First-principles data

Q: What does HSEsol give for HgS in Pmn21?
A: The theoretical min. direct gap is 1.418 eV and the median optical transition energy E_med is 4.605 eV.
Experiment gives HgS (α (cinnabar, hexagonal), P3121) a band gap of 2.0 eV.

Q: What does WC give for the LaCo2As2(101) surface in I4/mmm (11.2 Å film)?
A: The magnetic moment per atom is 0.17 μB/atom.

Q: What does r2SCAN give for CrIrNi in P2_1/m?
A: The unit-cell parameter a is 4.454 angstrom, the unit cell dimension b is 4.168 angstrom, the c-axis length is 4.470 angstrom, the ρ is 13.98 g/cm^3, the mean distance to the closest neighbouring atom is 2.502 angstrom and the interaxial angle β in the conventional cell is 119.9 deg.

Q: What does r2SCAN+D3(BJ)-ATM give for a Br atom occupying a S lattice site (site 1 of 3) in LiBa2AlS4 in P2_1/m (1 in 16)?
A: The energy of substitution is 1.38 eV.

Q: What does HSE06 give for Tl substituting for In (site 1 of 2) in ThIn2PbTe4 in P2/m (1 in 8)?
A: The theoretical largest Eg near the Fermi energy is 0.846 eV and the theoretical ε(lowest unoccupied) − ε(highest occupied) is 0.846 eV.

Task: estimate the B3PW91 result for a Ta atom occupying a Mo lattice site (site 1 of 2) in Gd2Mo3O12 in P-42_1m (1 in 6).
Answer: theoretical largest Eg near the Fermi energy 4.328 eV, theoretical ε(lowest unoccupied) − ε(highest occupied) 0.000 eV, total spin magnetic moment of the cell 27 μ_B and largest single-site spin moment (m_max) 6.835 μ_B

Q: What does SOGGA11 give for SrPdIn4 in Cmcm?
A: The ΔEf is -0.50 eV per atom.

Task: estimate the r2SCAN result for the Ag2GaS3(010) surface in Cc (6.0 Å film).
Answer: near-Fermi-level density of states (DOS, window half-width ≈ 0.2 eV) 0.878 states/eV per atom

Q: What does optB88-vdW give for a two-dimensional structure of CaTlSCl in R3m (2 layers)?
A: The me* is 1.03 mₑ.

Q: What does PBEsol give for the C40 VSi2(11-20) surface (9.8 Å film)?
A: The WF is 4.36 eV.
Experimentally, VSi2 (P6222) has a work function of 3.2 eV (298 K).

Q: What does r2SCAN+D3(BJ) give for a two-dimensional structure of ordered WSSe0.5Te0.5 in Cm (2 layers) (remark: doubtful)?
A: The CBM depth below vacuum is 5.14 eV.

Q: What does PBEsol give for a slab cut parallel to the (110) plane of Zr3AlN (about 10 Å thick, with In for the outermost Al)?
A: The near-Fermi-level density of states (DOS, window half-width ≈ 0.2 eV) is 0.867 states/eV per atom.

Q: What does r2SCAN+D3(BJ)-ATM give for Sc3Ir2Zn in P4/mmm?
A: The ΔEf is -0.93 eV per atom.

Task: estimate the PBEsol result for Sc3NiIn2 in P4/mmm.
Answer: V/N 19.5 Å3/atom

Task: estimate the r2SCAN result for a neutral vacant Se site in KAuSe2 in P4/mbm (32-atom cell, from the pure elements).
Answer: formation enthalpy 1.68 eV

Task: estimate the HSE06 result for a Pd atom occupying a Si lattice site (site 1 of 2) in α-Si3N4 in P31c (1 in 12).
Answer: energy of substitution 8.50 eV

Q: What does PET-OMAD-S (machine-learned potential) give for ScHfIr2 in I4/mmm?
A: The polycrystalline shear modulus in the Voigt-Reuss-Hill approximation is 70.36 GPa, the Young's modulus (Voigt–Reuss–Hill average) is 187.6 GPa, the c11 is 270.0 GPa, the c12 is 113.2 GPa, the c13 is 166.8 GPa and the c33 is 258.3 GPa.

Task: estimate the r2SCAN+D3(BJ)-ATM result for a neutral vacant Rb site in RbK2I3 in P-3m1 (24-atom cell, from the pure elements).
Answer: formation enthalpy 4.87 eV

Task: estimate the r2SCAN+D4 result for a neutral vacant O site (site 3 of 4) in Al2Si2O7 in P2_1/c (44-atom cell).
Answer: theoretical largest Eg near the Fermi energy 5.373 eV and theoretical ε(lowest unoccupied) − ε(highest occupied) 5.373 eV

Q: What does r2SCAN+rVV10 give for the PbCdOCl2(010) surface in P2_1/c (12.0 Å film)?
A: The theoretical electronic band gap is 3.79 eV.

Task: estimate the LDA result for MgIn2Se2Te2 in C2.
Answer: V/N 29.9 Å3/atom

Task: estimate the r2SCAN result for TiNH in P4/nmm.
Answer: near-Fermi-level density of states (DOS, window half-width ≈ 0.4 eV) 0.210 states/eV per atom

Q: What does PBEsol give for the vacancy-ordered double perovskite Cs2TeCl6(111) surface (6.0 Å film)?
A: The ionization energy is 6.01 eV.

Q: What does HSE06 give for CsKAs3 in Fmmm?
A: The theoretical electronic band gap is 0.84 eV.